| Crystal | Space group | Case | Method | Remark | Result |
|---|---|---|---|---|---|
| amorphous In-Ga oxide (In:Ga = 1:5) | - | O atom (bonded to 1 In and 2 Ga at 1.84 to 2.20 Å), defect-free, quenched sample 5 | r2SCAN with semicore states | such values missed their lab check; a learned potential made the glass | electric quadrupole coupling constant C_Q of the O-17 nucleus 6.32 MHz |
| monoclinic ZrO2 | P21/c | Mg on Zr's site next to a vacancy of O, charge +1, spin 1/2, on the O site with 3 Zr at a mean 2.09 Å, about C1 symmetry, nucleus: Zr with 7 O at 2.09 to 2.34 Å, 3.9 Å from the atom with the most spin | PBEsol on HSE06 geometries | this charge is never the stable one | Voronoi spin population of the atom -0.001 electrons |
| sigma-5 (210)[001] symmetric tilt grain boundary in fcc Al with Ni impurity | - | one solute atom per 0.89 nm² | PBEsol | the same calculation in r2SCAN missed its lab check; may depend on the cell's size | minimum segregation energy over all sites, relative to a substitutional site in bulk Al (negative if bound) -1.00 eV |
| amorphous Al2O3 with an amorphous HfO2 overlayer | - | O atom (bonded to 3 Hf at 2.04 to 2.36 Å; 4.7 Å from the defect's centre; 3.3 Å into the amorphous HfO2 from the other interface) at an O vacancy (charge 0; 4.1 Å into the amorphous HfO2 from the interface) in a stack | r2SCAN ΔSCF on HSE06 geometries | atoms' shifts narrowly missed their lab check; one small model of the interface | O 1s core-level shift relative to the same atom in the defect-free structure -0.06 eV |
| N2H4 adsorbed on bare monoclinic HfO2(001) | - | coverage 0.95 per nm², intact | ωB97M-V//r2SCAN+rVV10 | the surface is metastable, as it has a lower form | electronic adsorption energy ΔE_ads, exothermic negative -2.11 eV |
| MoBr4(ads) → MoBr3(ads) + Br(ads) on Mo3Si(110) (Si termination, Cl precoverage 7.4 nm⁻²) | - | 1.35 nm² cell | r2SCAN+rVV10//rev-vdW-DF2 | the same calculation in rev-vdW-DF2 missed its lab check on clean surfaces' barriers; the layer rearranges into a higher form than its reference, and a lower one may exist | activation barrier relative to the adsorbed reactant 0.24 eV |
| gas-phase dissociative electron attachment e⁻ + FeCpMe(CO)2 → FeCp(CO)2 + CH3⁻ | - | - | ωB97M-V//ωB97X-D3(BJ) | not checked against measurements | thermochemical threshold at 0 K 1.76 eV |
| diamond cubic Si | Fd-3m | S on Si's site next to interstitial N, in its lowest form at each charge | DD-r2SCAN | - | (+1/0) donor level above the valence band 1.01 eV; shift per unit pressure of the (+1/0) defect level measured from the valence band edge, ET − EV -5 meV/GPa; pressure dependence of the (+1/0) level depth below EC, d(EC − ET)/dP -12 meV/GPa |
| cubic diamond (carbon) | - | N–S complex (N_C–S_C), charge +2, spin 1/2, about C3v symmetry, nucleus: N with 3 C at 1.49 Å and 1 S at 1.98 Å, part of the defect and with the most spin | HSE06 | - | ¹⁴N principal hyperfine coupling constant (smallest in magnitude) 70.2 MHz; principal component of A(¹⁴N) with the second-largest magnitude 70.2 MHz; ¹⁴N HFC tensor principal value of greatest magnitude 156 MHz; part of the ¹⁴N hyperfine constant a_iso due to core-electron spin polarization -29.0 MHz |
| cubic cadmium telluride | - | Cd vacancy defect (Vac_Cd), net spin 0 μB at charge 0 and 1 μB at charge -1 | DD-r2SCAN | one charge is never the lowest (negative U) | generalized coordinate change ΔQ, charge states 0/-1 19.71 amu^½ Å; largest shift in atomic position between the relaxed 0 and -1 charge states 0.98 angstrom |
| wurtzite aluminum nitride | No. 186 | substitutional Pd on the Al site (Pd_Al), charge -1, spin 1, about Cs symmetry, nucleus: N with 3 Al at 1.84 to 1.85 Å and 1 Pd at 2.13 Å, 2.13 Å from the atom with the most spin, mean of 2 alike | HSE06 | - | ¹⁴N principal hyperfine coupling constant (smallest in magnitude) 6.17 MHz; principal component of A(¹⁴N) with the second-largest magnitude 7.25 MHz; ¹⁴N HFC tensor principal value of greatest magnitude 21.4 MHz; part of the ¹⁴N hyperfine constant a_iso due to core-electron spin polarization -5.05 MHz |
| C at the coincidence heterointerface of Cu(111) on Si-terminated 3C-SiC(111) | - | one solute atom per 0.72 nm², matched at 13:9 surface cells, rotated by 13.9°, SiC strained by -1.4% and -1.4% | PBEsol | the same calculation in r2SCAN missed its lab check; an idealized interface, with no sites tried inside the SiC; the conductor would break within itself first | ΔW_sep per solute atom (Rice-Wang), solute on the Cu fracture surface, negative for embrittlement -0.01 eV |
| amorphous Ga-Zn mixed oxide with a molar Ga-to-Zn ratio of 5:1 | - | O atom (neighbours Ga at 1.88 Å (which has 4 O), Ga at 1.90 Å (5 O), Ga at 1.91 Å (4 O); 2.16 Å from the defect) at an O vacancy (charge +2; the missing O was bonded to 2 Ga and 1 Zn; nearest metals Ga at 2.1 Å, Ga at 2.5 Å, Zn at 2.6 Å, Ga at 2.9 Å and Ga at 3.3 Å), 1 eV broadening, energy scale calibrated to ZnO's measured peak | r2SCAN with a full core hole | such values missed their lab check; a learned potential made the glass; includes a lasting rearrangement of the glass | X-ray absorption onset E_onset at the O K edge (0.25 Mb criterion) 533.18 eV; center of mass of the O K-edge XAS spectrum between 528 and 548 eV 538.41 eV; O K-edge XAS peak position (1st of 2 peaks) 534.9 eV; hν at the 2nd of 2 O K-edge absorption maxima 537.6 eV |
| CuCl (110) surface | - | ligand transfer Cl* + Al(CH3)3 → CH3* + AlCl(CH3)2, which hands CH3 to a top Cu atom (originally bonded to 3 Cl), 1.60 nm² cell | rev-vdW-DF2//r2SCAN+rVV10 | r2SCAN+rVV10 missed its lab check on barriers; no saddle was found; the product has a lower form; the whole slab distorted, so it may not be the real surface | activation energy from the adsorbed state 1.06 eV |
| amorphous oxide with a metal composition of In:Ga:Zn = 4:1:1 | - | O atom (bonded to 4 In; 3.39 Å from the defect) at an O vacancy with one H 4.0 Å away (charge -1; as H on metal; the missing O was bonded to 4 In; the metals nearest to the vacant site are In at 1.7 Å, In at 1.9 Å, In at 2.0 Å, Zn at 3.7 Å and Ga at 3.8 Å) | LAK on r2SCAN geometries | such values missed their lab check; a learned potential made the glass; metals trap two of the electrons, and in HSE06 such forms are almost never as stable as charge +1 | electric quadrupole coupling constant C_Q of the O-17 nucleus -2.44 MHz |
| amorphous SiO2 with a surface OH density of 4.1 nm⁻² | - | band of the O-C stretch of CH3 bonded to O (one mode per cell) at the reacting site after the step O-H* + SiMe3(OMe) → O-SiMe2(OMe)* + CH4, 1.5 nm² cell | r2SCAN+rVV10 | not checked against measurements; one small patch, and a learned potential made the glass; the product may have lower forms | infrared intensity per cell for polarization perpendicular to the surface 5.1 km/mol |
| product complex of the gas-phase protolysis Ir(hfac)(CO)2 + HCl → IrCl(CO)2 + Hhfac | - | singlet; Hhfac: hexafluoroacetylacetone (enol), hfac: hexafluoroacetylacetonate | r2SCAN-D4//ωB97X-D3(BJ) | not checked against measurements | ΔH_298 with respect to the isolated reactants -7.4 kJ/mol |
| bare Ir(111) | - | band of the twist of CH2 bonded to C and Ir (mixed with the wag of CH2 bonded to C and Ir; wag of CH2 bonded to two C; one mode per cell) at the reacting site after the step Ru(EtCp)2 → C14H17Ru* + H* (Ru(EtCp)2 dissociates at a C-H bond of an ethyl's CH3), 1.0 nm² cell | r2SCAN+rVV10 | such values missed their lab check in r2SCAN+rVV10; the product may have lower forms | ω_harm 1129 cm-1 |
| amorphous In-Ga mixed oxide with a molar In-to-Ga ratio of 2:1 | - | In atom (bonded to 5 O; 3.43 Å from the defect) at an O vacancy holding one H (charge -1; as H on metal; the missing O was bonded to 2 In and 1 Ga; nearest metals In at 1.9 Å, In at 2.0 Å, Ga at 2.8 Å, In at 3.4 Å and In at 3.4 Å) | r2SCAN | such values missed their lab check, which had only other elements; a learned potential made the glass; it may ionize in a larger cell; metals trap two of the electrons, and in HSE06 such forms are almost never as stable as charge +1; includes a lasting rearrangement of the glass | ¹¹⁵In NQCC (C_Q) -270 MHz; EFG tensor asymmetry 0.35 |
| amorphous Al2O3 with an amorphous ZrO2 overlayer | - | Zr atom (bonded to 1 H at 1.97 Å and 6 O at 2.04 to 2.25 Å; bonded to the added H; 2.9 Å into the amorphous ZrO2 from the interface) at interstitial H (charge -1; 2.0 Å into the amorphous ZrO2 from the interface) in a stack | HSE06 ΔSCF | atoms' shifts narrowly missed their lab check; one small model of the interface | ΔBE(Zr 3d) vs. the interior mean of defect-free amorphous ZrO2 -0.54 eV |
| osmium | No. 194 | dissolved Sn | RPBE on r2SCAN geometries | the same calculation in r2SCAN missed its lab check on differences between solutes | equilibrium activation energy for diffusion by the vacancy mechanism, relative to its most stable site 5.42 eV |
| bare (110) surface of RuAl | - | ordered monolayer of the sulfonic acid C8H18O3S (R-SO3H → RSO3* + ½ H2, R = octyl), 3.99 molecules per nm², 1 per cell | optB88-vdW on rev-vdW-DF2 geometries | not checked against measurements; r2SCAN+rVV10's magnetism here may be an artefact; noisy by about 0.05 eV | work function Φ of the uncoated substrate 4.92 eV |
| hydrogen-covered (11-20) surface of 4H-SiC | - | neutral S atom on C's site, 1.07 nm² cell | r2SCAN+rVV10 | includes a rearrangement of the surface | change in the cell's outward dipole (with S in the fourth atomic layer, from the slab with S in the fifth atomic layer) 0.01 e Å |
| amorphous La2Hf2O7 | - | reaction La-O + NH3 → La-NH2 + H-O of one molecule with one La-O bond, at the bond with the lowest transition state found | r2SCAN+rVV10 | barely checked against measurements; a learned potential made the glass; probably about 0.2 eV too low, to judge by coupled cluster on molecules; the search is unsure in glasses with a metal | activation energy relative to the molecule's lowest-energy state next to the bond 0.15 eV |
| surface reaction SiI2(a) → SiI(a) + I(a) on the Si termination of TaSi2(10-12) in the presence of 15.7 preadsorbed Si atoms per nm² | - | 1.53 nm² cell | RPBE//rev-vdW-DF2 | the surface itself rearranges; the layer rearranges into a lower form than its reference; the barrier may be too high, as the path starts above the reactants' lowest state; counts from the reactant's rearranged layer; the top may be too high, as its layer is in a higher form than the reactant's; the layer is metastable | activation barrier relative to the adsorbed reactant 0.46 eV; reverse Ea relative to isolated adsorbed products 0.70 eV |
| rutile tin dioxide | - | substitutional Sc on the Sn site (Sc_Sn), charge +1, spin 1, about C2v symmetry, nucleus: Sc with 6 O at 2.01 to 2.27 Å, part of the defect, 2.27 Å from the atom with the most spin | DD-PBE0 on HSE06 geometries | not checked against measurements | e²qQ/h of ⁴⁵Sc -29.2 MHz |
| gas-phase dissociation Co(CO)2(NO)(NMe3) → Co(CO)(NO)(NMe3) + CO | - | - | r2SCAN-D4//ωB97X-D3(BJ) | not checked against measurements | bond dissociation energy D_0 1.71 eV |
| amorphous oxide with a metal composition of In:Ga:Zn = 1:3:6 | - | Zn atom (bonded to 4 O; 3.80 Å from the defect) at an O vacancy holding one H (charge -1; as H on metal; the missing O was bonded to 1 In, 1 Ga and 2 Zn; nearest metals Zn at 1.5 Å, Ga at 1.7 Å, Zn at 2.0 Å, In at 2.6 Å and Ga at 3.5 Å) | LAK on r2SCAN geometries | such values missed their lab check; a learned potential made the glass; metals trap two of the electrons, and in HSE06 such forms are almost never as stable as charge +1 | C_Q(⁶⁷Zn) 16.9 MHz |
| alpha-Al2O3 | R-3c | Cl on O's site next to Y on Al's site, charge +2, spin 1/2, about C1 symmetry, nucleus: Al with 6 O at 1.84 to 1.98 Å, 1.87 Å from the atom with the most spin | HSE06 | the isotropic part lacks core polarization | isotropic hyperfine parameter a for ²⁷Al -17.4 MHz; ²⁷Al anisotropic hyperfine constant b (A∥ = a + 2b) 0.90 MHz |
| vacant oxygen site near the boundary between the HfO2 overlayer and gallium-terminated GaAs(001) | - | 4.4 Å into the amorphous HfO2 from interface 2, the lower cation-terminated (001) face of GaAs against HfO2, at a site bonded to 3 Hf | TASK | one site in one model; one charge is only metastable; the same calculation in HSE06 missed its lab check | Et − Ev (+1/0), GaAs 1.87 eV |
| isolated slab with 8 metal-atom layers built from bulk ferroelectric Pca21 Hf0.5Zr0.5O2 in the (011) orientation | - | polar axis c, Hf and Zr in alternate planes, with 1 NH3 taken up on each face per 37 Å² cell | PBEsol on r2SCAN+rVV10 geometries | not checked against measurements; includes the effect of the field from its faces' net charge; the bare film is only metastable; it may have no barrier to the lower form; only metastable | E_ads per NH3 on the clean slab (negative if exothermic) -1.196 eV |
| 3-layer stack of α-In2Se3-type In2S3 (fourfold side down) in AbBcA BaAcB AbBcA stacking | - | sites lettered from the bottom, anions in capitals | LDA | not checked against measurements; rough, as the gap is nearly or fully closed | vdW gap d_vdW between layers 1 and 2 from the bottom (atomic plane to atomic plane) 2.791 angstrom; vdW gap d_vdW between layers 2 and 3 from the bottom (atomic plane to atomic plane) 2.789 angstrom |